Computed values

[r2SCAN+SOC] SrRh6SiAs3 [P-6m2], neutral Rh interstitial, 33-atom cell, from the pure elements: formation energy E_f = 4.29 eV
[DFT (r2SCAN)] Ga3AlAs2Sb2 [C2], neutral Al-on-Sb antisite, 48-atom cell, from the pure elements (remark: doubtful): formation energy E_f = 2.03 eV
[r2SCAN+D3(BJ)-ATM] YSc₇N₈ [Fm-3m], neutral antisite Y on the Sc sublattice (Y(Sc)) (site 1 of 2), 32-atom supercell, elemental reference states: formation energy E_f = 0.86 eV
[hybrid DFT (HSE06)] Li₂TeI₆, neutral vacant Te site (Va(Te)) in a sheet, 63-atom supercell, elemental reference states (remark: doubtful: it includes the strain energy of another functional's geometry): formation energy E_f = 3.85 eV
[PET-MAD-S 1.6 (machine-learned potential)] ordered Si₀.₅Ge₀.₃Sn₀.₂ [Imm2], neutral interstitial Li atom (Liᵢ), 30-atom supercell, elemental reference states: formation energy E_f = -0.23 eV
[hybrid DFT (HSE06)] Ca₄PtBiO [I4mm], neutral vacant O site (Va(O)), 35-atom supercell, elemental reference states (remark: doubtful: it includes the strain energy of another functional's geometry): formation energy E_f = 5.86 eV
[DFT (LDA)] In2Ga3PSb4 [Cm], neutral In vacancy (site 1 of 2), 30-atom cell, from the pure elements (remark: doubtful: it includes the strain energy of another functional's geometry): formation energy E_f = 1.88 eV
[r2SCAN+SOC] Hf2BN [Cmcm], neutral Hf vacancy (5-fold site), 32-atom cell, from the pure elements (remark: doubtful: it includes the strain energy of another functional's geometry): formation energy E_f = 2.23 eV
[WC] SrHfO3 [R-3], neutral O vacancy, 30-atom cell, from the pure elements (remark: doubtful: it includes the strain energy of another functional's geometry): formation energy E_f = 6.69 eV
[DFT (r2SCAN)] Ca₂RhPd₃Ge₄ [P-4m2], neutral interstitial Rh (Rhᵢ), 40-atom supercell, elemental reference states: formation energy E_f = 1.18 eV
[DFT (PBEsol)] MgCd₂Zn₄O₇ [Cm], neutral interstitial O (Oᵢ), 42-atom supercell, elemental reference states: formation energy E_f = 1.14 eV
[MACE-MPA-0+D3(BJ) (machine-learned potential)] BaIrSbO₆ [P312], neutral interstitial Sb (Sbᵢ), 27-atom supercell, elemental reference states: formation energy E_f = -1.65 eV